Computed values

formula  space group  case  functional  result
ordered In₀.₅Al₀.₅P  P-4m2, #115  substitutional silver impurity at the aluminum site  DD-RSH-CAM  distance from the Ag atom to its nearest neighbour, P (charge +2) 2.52 Å; displacement of the Ag atom from the lattice site (charge +2) 1.91 Å; distance from the Ag atom to its nearest neighbour, P (charge 0) 2.45 Å; displacement of the Ag atom from the lattice site (charge 0) 0.12 Å; distance from the Ag atom to its nearest neighbour, P (charge -1) 2.49 Å; displacement of the Ag atom from the lattice site (charge -1) 0.03 Å
ordered Ga₀.₇₅Al₀.₂₅P  P-43m, #215  substitutional silver impurity at the gallium site, an ordered alloy  DD-RSH-CAM  distance from the Ag atom to its nearest neighbour, P (charge +1) 2.49 Å; displacement of the Ag atom from the lattice site (charge +1) 0.01 Å; distance from the Ag atom to its nearest neighbour, P (charge 0) 2.43 Å; displacement of the Ag atom from the lattice site (charge 0) 0.10 Å; distance from the Ag atom to its nearest neighbour, P (charge -2) 2.45 Å; displacement of the Ag atom from the lattice site (charge -2) 0.00 Å
gallium phosphide  -  substitutional silver impurity at the gallium site  DD-RSH-CAM  distance from the Ag atom to its nearest neighbour, P (charge 0) 2.41 Å; displacement of the Ag atom from the lattice site (charge 0) 0.05 Å; distance from the Ag atom to its nearest neighbour, P (charge -1) 2.41 Å; displacement of the Ag atom from the lattice site (charge -1) 0.02 Å; distance from the Ag atom to its nearest neighbour, P (charge -2) 2.39 Å; displacement of the Ag atom from the lattice site (charge -2) 0.04 Å